Calculated properties

α-cristobalite SiO2(101) with a single-silanol density of 4.9 nm⁻², band of the antisymmetric C-H stretch of CH3 bonded to N (the higher in wavenumber of 2 such; 4 modes per cell) at the reacting site after the step O-SiMe3* + SiH(NMe2)3 → O-SiH(NMe2)2* + SiMe3(NMe2) (earlier: SiMe3(NMe2) binds at O-H and loses NMe2 as HNMe2), computational cell 1.6 nm² in area by r²SCAN+rVV10 (remark: not checked against measurements; the product may have lower forms) → IR intensity per cell with the field normal to the surface 6.7 km/mol
Mo(110) (clean), band of the skeletal bend at CH bonded to two C and O (mixed with the rock of CH3 bonded to C; one mode per cell) at the reacting site after the step AlMe2(OiPr) → AlMe(OiPr)* + Me*, computational cell 1.1 nm² in area by rev-vdW-DF2 (remark: not checked against measurements; the product may have lower forms) → IR intensity per cell with the field normal to the surface 1.3 km/mol
Ru(0001), with a quarter layer of O in hcp hollows (2×2), band of the bend of CH bonded to two C and Pt (mixed with the rock of CH3 bonded to Pt; the 5th highest in wavenumber of 5 such; 3 modes per cell) at the reacting site after the step Pt(MeCp)Me3 → C9H15Pt* + H* (Pt(MeCp)Me3 dissociates at a C-H bond of the ring's methyl), 1.0 nm² cell by DFT-PBEsol (remark: not checked against measurements; the product may have lower forms) → IR intensity per cell with the field normal to the surface 13 km/mol
Si(110) slab with H atoms on the remaining surface sites, band of the Ge-Si stretch of SiH3 bonded to Ge (one mode per cell) at the reacting site after the step SiH4(g) → SiH3* + H* (at two bonded surface atoms (bare Ge and bare Ge)), computational cell 1.3 nm² in area by r²SCAN+rVV10 (remark: not checked against measurements; the product may have lower forms) → IR intensity per cell with the field normal to the surface 0.0 km/mol
hydroxylated monoclinic HfO2(-111), with 2.3 terminal OH and 2.3 bridging OH per nm², band of the bend of OH bonded to two Hf (the 3rd highest in wavenumber of 3 such; one mode per cell) at the reacting site before the step O-H* + O-HfCl3* → (O)2HfCl2* + HCl (earlier: HfCl4 binds at O-H and loses Cl as HCl), 1.3 nm² cell by DFT-PBEsol (remark: not checked against measurements) → IR intensity per cell with the field normal to the surface 67 km/mol
β-Si3N4(0001) with 6.0 NH2 and 6.0 NH per nm², band of the bend of CH bonded to two C and Ru (mixed with the wag of CH2 bonded to two C; the 3rd highest in wavenumber of 7 such; 2 modes per cell) at the reacting site after the step Ru(chd)(CO)3 → Ru(chd)(CO)2* + CO (chd = 1,3-cyclohexadiene), 1.5 nm² cell by DFT-PBEsol (remark: not checked against measurements; the product may have lower forms) → IR intensity per cell with the field normal to the surface 0.1 km/mol
bare α-Al2O3(0001), band of the C-H stretch of CH3 bonded to N (the lower in wavenumber of 2 such; 4 modes per cell) at the reacting site after the step SiMe2(NMe2)2 → SiMe2(NMe2)* + NMe2*, 1.4 nm² cell by rev-vdW-DF2 (remark: not checked against measurements; other bonds also changed, which the equation doesn't show; the product may have lower forms) → IR intensity per cell with the field normal to the surface 120 km/mol
amorphous InGaZnO4 with 6.9 OH per nm², band of the skeletal bend at SiH2 bonded to N and O (mixed with the skeletal bend at N bonded to two C and Si; N-Si stretch of SiH2 bonded to N and O; one mode per cell) at the reacting site before the step O-H* + O-SiH2(NEt2)* → (O)2SiH2* + HNEt2 (earlier: SiH2(NEt2)2 binds at O-H and loses NEt2 as HNEt2), 1.2 nm² cell by DFT-PBEsol (remark: not checked against measurements; one small patch, and a learned potential made the glass) → IR intensity per cell with the field normal to the surface 0.1 km/mol